Simulation summary

Crystal & Symmetry & Case & Functional & Remark & Result \\
\hline
trigonal K1 S1 Tl1 & P3m1, #156 & - & DFT (LDA) & - & directional harmonic mean hole mass ⟨1/mh*⟩⁻¹ 0.909 m_0 \\
trigonal Hf1 O6 Pt2 & P-31m, #162 & - & MACE-MPA-0+D3(BJ) (machine-learned potential) & - & VRH shear modulus G 74.12 GPa; Young's modulus (Voigt–Reuss–Hill average) 197.9 GPa; stiffness matrix element C11 339.1 GPa; stiffness matrix element C12 189.5 GPa; stiffness matrix element C13 166.0 GPa; stiffness matrix element C33 193.4 GPa \\
hexagonal C1 Hf1 S1 V1 & P-6m2, #187 & on the lattice of HfNbCS & PBEsol+SOC & - & average DOS within approximately ±0.2 eV of the Fermi level 0.542 states/eV per atom \\
tetragonal Ge2 Ru3 Ta1 & P4/mmm, #123 & +1.6% uniaxial strain along [001] & PET-OMat-S (machine-learned potential) & - & lowest ω_opt(Γ) (< 0 if imaginary) 51.98 cm^-1 \\
tetragonal Hg1 Na2 S4 Si1 & I-42m, #121 & - & DFT (LDA) & - & calculated direct band gap 1.851 eV \\
VTaC2 & R-3m & - & r2SCAN+SOC & - & average DOS within approximately ±0.2 eV of the Fermi level 0.397 states/eV per atom; average electron speed at the Fermi level 4.970 10⁵ m/s \\
monoclinic Li2 Na2 O4 Zr1 & C2/m, #12 & - & hybrid DFT (HSE06) & - & calculated band gap 5.07 eV \\
tetragonal Mo1 Pt1 Rh1 & I4mm, #107 & - & DFT-PBEsol & - & average DOS within approximately ±0.2 eV of the Fermi level 0.778 states/eV per atom; average electron speed at the Fermi level 4.996 10⁵ m/s; VRH shear modulus G 140.4 GPa; Young's modulus (Voigt–Reuss–Hill average) 361.8 GPa; stiffness matrix element C11 519.7 GPa; stiffness matrix element C12 115.6 GPa \\
hexagonal C1 Si3 & P-6m2, #187 & +1.5% biaxial strain in the (0001) plane & DFT (r2SCAN) & without LO-TO splitting & top zone-centre optical mode 752 cm^-1 \\
tetragonal Cs3 Rb1 S2 & P-4m2, #115 & at 0.5 GPa & DFT-PBEsol & without LO-TO splitting & top zone-centre optical mode 183 cm^-1 \\
Ba2Ta2O7 & Imma & - & DFT-PBEsol & - & lowest ω_opt(Γ) (< 0 if imaginary) -28.33 cm^-1 \\
rhombohedral Cd1 Hg1 O2 & R-3m, #166 & - & DFT (LDA) & - & E_f -0.92 eV per atom \\
monoclinic Mg1 Pb2 Se6 Sn3 & C2/m, #12 & - & DFT (r2SCAN) & - & mean distance d_avg of the 6 nearest atoms from the Mg site 2.842 Å \\
monoclinic Bi1 F5 Ge1 & C2/c, #15 & - & DFT-PBEsol & - & lowest ω_opt(Γ) (< 0 if imaginary) -115.1 cm^-1; average high-frequency dielectric constant 3.057; n∞ (orientational average) 1.748 \\
monoclinic Cs1 In1 S2 & C2/c, #15 & on the lattice of CsGaS2 & DFT (r2SCAN) & - & static relative permittivity 7.1 \\
tetragonal Ba1 Li2 O4 Ti1 & I-42m, #121 & - & DFT-PBEsol & - & stiffness matrix element C13 49.81 GPa; stiffness matrix element C33 120.0 GPa; stiffness matrix element C44 24.38 GPa; ν (Hill average) 0.321; longitudinal sound speed in the polycrystalline material 5.442 km/s; transverse acoustic velocity vT in polycrystalline form 2.793 km/s \\
monoclinic As3 Ga2 In2 N1 & Cm, #8 & - & hybrid DFT (HSE06) & - & E_f -0.22 eV per atom \\
tetragonal Cd3 Cl4 Hg1 Tl4 & I-42m, #121 & +2.4% biaxial strain in the (001) plane & DFT (r2SCAN) & - & lowest ω_opt(Γ) (< 0 if imaginary) 11.61 cm^-1 \\
tetragonal As4 Ge1 Pb2 Sn1 & I-4, #82 & - & TM & doubtful: it relaxed to a cell whose proportions differ from the given one's by over 8% & volume per atom 26.3 A^3/atom \\
tetragonal As1 Ba2 F2 Sb1 Zn2 & P4mm, #99 & -1.5% uniaxial strain along [100], other dimensions held & DFT (r2SCAN) & - & nearest-neighbor distance averaged over all atoms 2.626 Å; d_min(F–first shell) 2.619 Å; maximum distance from F to its first-shell neighbors 2.651 Å \\
monoclinic Pb1 Se2 Sr4 Te3 & Cm, #8 & - & MACE-MPA-0 (machine-learned potential) & - & VRH shear modulus G 22.90 GPa; Young's modulus (Voigt–Reuss–Hill average) 56.89 GPa; maximum zone-centre vibrational frequency of the computational cell 135.9 cm^-1; mixing enthalpy with respect to I4/m Sr4PbSe5 and I4/m Sr4PbTe5 11.63 meV/atom; ν (Hill average) 0.242; longitudinal sound speed in the polycrystalline material 3.587 km/s \\
hexagonal Li1 N1 O1 Zr1 & P-6m2, #187 & - & PET-MAD-S 1.6 (machine-learned potential) & - & lowest ω_opt(Γ) (< 0 if imaginary) 257.6 cm^-1; mean phonon thermal conductivity κph at a temperature of 300 K 23.97 W/mK; κph(300 K) perpendicular to the c axis 18.26 W/mK; κph ∥ c at 300 K 35.39 W/mK; κl,avg (300 K, no isotope scattering) 24.52 W/mK \\
tetragonal Ga1 La3 Zn2 & P4/mmm, #123 & -1.5% biaxial strain in the (100) plane & DFT (r2SCAN) & - & volume per atom 26.3 A^3/atom \\
Sc2InN3 & I4/mmm & +1.5% biaxial strain in the (001) plane & DFT (r2SCAN) & - & strain energy 5.762 meV/atom; mean biaxial stress (tension positive) 5.279 GPa \\
hexagonal Mo1 S2 Se2 V1 & P-6m2, #187 & - & rVV10 & - & net magnetization 0.14 μ_B/atom \\
cubic Ga1 Mo2 Ni1 & F-43m, #216 & - & DFT-PBEsol & without LO-TO splitting & top zone-centre optical mode 230 cm^-1 \\
Hg2SnSiAs4 & I-4 & +1% biaxial strain in the (001) plane & DFT-PBEsol & - & lowest ω_opt(Γ) (< 0 if imaginary) 23.27 cm^-1 \\
tetragonal Cu2 O2 Se2 Sr2 Zn1 & I4/mmm, #139 & - & r2SCAN+rVV10 & - & E_f -1.65 eV per atom \\
trigonal Mo1 Re1 S3 Te1 & P3m1, #156 & at 6 GPa & HSE06+D3(BJ) & - & calculated band gap 0.00 eV \\
tetragonal B1 Ni1 Rh2 Y1 & P4/mmm, #123 & -2% uniaxial strain along [100] & DFT-PBEsol & without LO-TO splitting & top zone-centre optical mode 610 cm^-1 \\
tetragonal Ag2 Cd1 Se4 Si1 & I-42m, #121 & +1% uniaxial strain along [001] & B3LYP+SOC & - & lowest ω_opt(Γ) (< 0 if imaginary) 37.54 cm^-1 \\
Ti2RhZn & Fm-3m & - & hybrid DFT (HSE06) & - & average DOS within approximately ±0.2 eV of the Fermi level 0.810 states/eV per atom; average electron speed at the Fermi level 3.101 10⁵ m/s \\